* C6H15F4NS (space group P-1): r2SCAN+rVV10 shifted to the HSE06 gap refractive index n at 24° from [010] (λ = 589 nm) 1.55, refractive index n for 589 nm light polarised at 35° to the c axis 1.61, refractive index at 589 nm in a direction 50° from the a axis 1.72
* Al17O21N3 (space group P1): r2SCAN shifted to the HSE06 gap refractive index n for 589 nm light polarised at 30° to the c axis 1.75, refractive index n at 52° from [010] (λ = 589 nm) 1.76, refractive index at 589 nm in a direction 39° from the a axis 1.76
* Mn2Na3S6U (space group C2/m): r2SCAN shifted to the HSE06 gap refractive index at 589 nm normal to the ab plane 2.42, refractive index at 589 nm for light polarized along b 2.97, refractive index at 589 nm for light polarized along a 2.98
* C14H14N4O3 (space group P-1): r2SCAN+rVV10 shifted to the HSE06 gap refractive index n at 27° from [010] (λ = 589 nm) 1.55, refractive index at 589 nm in a direction 45° from the a axis 2.09, refractive index n for 589 nm light polarised at 30° to the c axis 2.60
* F6K2Tc (space group P-3m1): r2SCAN shifted to the HSE06 gap ordinary refractive index at 589 nm 1.56, refractive index n_c at 589 nm 1.54
* CuIn5Se8 (space group P-42m): r2SCAN+rVV10 shifted to the HSE06 gap ordinary refractive index at 589 nm 2.91, refractive index n_c at 589 nm 3.08
* C10H16MgO14 (space group P2/m): r2SCAN+rVV10 shifted to the HSE06 gap refractive index at 589 nm in a direction 4° from the a axis 1.45, refractive index n for 589 nm light polarised almost normal to the a–b plane 1.81, refractive index at 589 nm for light polarized along b 1.82
* B2O5Zn2 (space group P-1): r2SCAN shifted to the HSE06 gap refractive index at 589 nm in a direction 33° from the a axis 1.71, refractive index n at 45° from [010] (λ = 589 nm) 1.77, refractive index n for 589 nm light polarised at 51° to the c axis 1.79
* InO6RhTe (space group P-31c): r2SCAN shifted to the HSE06 gap ordinary refractive index at 589 nm 2.35, refractive index n_c at 589 nm 2.11
* BaCl6KSc (space group P-31c): r2SCAN+rVV10 shifted to the HSE06 gap ordinary refractive index at 589 nm 1.70, refractive index n_c at 589 nm 1.68
* IrNbSe4 (space group Pmn2_1): r2SCAN+rVV10 shifted to the HSE06 gap refractive index at 589 nm for light polarized along a 4.46, refractive index at 589 nm for light polarized along b 4.04, refractive index n_c at 589 nm 3.56
* AlIrO6Sc (space group P-31c): r2SCAN shifted to the HSE06 gap ordinary refractive index at 589 nm 3.76, refractive index n_c at 589 nm 3.38
* HfNa6O5 (space group I4mm): r2SCAN shifted to the HSE06 gap ordinary refractive index at 589 nm 1.72, refractive index n_c at 589 nm 1.71
* Br2ILi2Na (space group Cmc2_1): r2SCAN+rVV10 shifted to the HSE06 gap refractive index at 589 nm for light polarized along a 1.73, refractive index at 589 nm for light polarized along b 1.72, refractive index n_c at 589 nm 1.73
* AlF4HRb2 (space group P4/mmm): r2SCAN shifted to the HSE06 gap ordinary refractive index at 589 nm 1.42, refractive index n_c at 589 nm 1.46
* Cl8Fe2Pd (space group C2/m): r2SCAN+U+rVV10 shifted to the HSE06 gap refractive index at 589 nm for light polarized along b 1.92, refractive index n for 589 nm light polarised at 30° to the c axis 1.99, refractive index at 589 nm in a direction 33° from the a axis 2.16